[rev-vdW-DF2] an adatom of N on free-standing monolayer 2H-MoTe2: favoured charge state q for EF in the middle of the gap = 0.00 e
[rev-vdW-DF2] Zr_W–V_Se complex in free-standing monolayer 2H-WSe₂: favoured charge state q for EF in the middle of the gap = -1 e
[dielectric-dependent range-separated hybrid r2SCAN] Rh_Pt in free-standing monolayer 1T-PtS₂: favoured charge state q for EF in the middle of the gap = -1 e, highest stable charge state = 1 e, most negative stable charge state = -1 e
[dielectric-dependent range-separated hybrid r2SCAN] an adatom of Se on the Se face on free-standing monolayer MoSSe (Janus 2H) (remark: a charge is only barely stable): favoured charge state q for EF in the middle of the gap = 0.00 e, highest stable charge state = 0.00 e, most negative stable charge state = -1 e
[r2SCAN+rVV10] opposite-side Se divacancy in free-standing 1T-phase monolayer PtSe₂: favoured charge state q for EF in the middle of the gap = 0.00 e
[dielectric-dependent range-separated hybrid r2SCAN] Fe_Hf in free-standing monolayer 1T-HfS₂: favoured charge state q for EF in the middle of the gap = -1 e, highest stable charge state = 2 e, most negative stable charge state = -2 e
[rev-vdW-DF2] C on S's site beside a vacancy of S in the same plane in free-standing monolayer 2H-MoS2: favoured charge state q for EF in the middle of the gap = 0.00 e
[DFT-HSE06] Sn_Se in free-standing monolayer InSe: favoured charge state q for EF in the middle of the gap = 0.00 e, highest stable charge state = 1 e, most negative stable charge state = -1 e
[r2SCAN+rVV10] P_Te in free-standing monolayer GaTe: favoured charge state q for EF in the middle of the gap = -1 e
[DFT-HSE06] Te_S in free-standing monolayer GaS: favoured charge state q for EF in the middle of the gap = 0.00 e, only stable defect charge = 0.00 e
[r2SCAN+rVV10] substitutional CH on the N site in a freestanding h-BN monolayer: favoured charge state q for EF in the middle of the gap = 0.00 e
[rev-vdW-DF2] Ti_Mo–V_Se complex in free-standing monolayer 2H-MoSe₂: favoured charge state q for EF in the middle of the gap = -1 e